1. mixed-valence perovskite CsAuBr₃: r²SCAN lattice constant c 11.502 Å [observed: a = 7.759, c = 11.308 Å (tetragonal distorted perovskite, powder X-ray diffraction)]